formula; symmetry; case; method; remark; result
C4H8N2O2Se; P-1; biaxial ε∥ = +0.5%, (010) plane; rVV10; -; "energy difference ΔE with respect to the unstrained lattice 0.030 meV atom⁻¹; mean in-plane stress (negative in compression) 0.121 GPa"
Pt2Pd2Si; Cmmm; -; PET-OMat-S (machine-learned potential); -; atomic volume 16 Å³ per atom
BaCrSe3; Pm-3m; -; PET-OMat-S (machine-learned potential); not the ground state; "longitudinal acoustic velocity (polycrystalline average) 3.320 km/s; transverse wave speed cT in a polycrystalline solid 1.320 km/s; θD^el 151.5 K"
Gd2S3-type yttrium sesquioxide; -; biaxial ε∥ = -0.8%, (001) plane; PET-MAD-S 1.6 (machine-learned potential); -; "energy difference ΔE with respect to the unstrained lattice 1.545 meV atom⁻¹; mean in-plane stress (negative in compression) -2.444 GPa"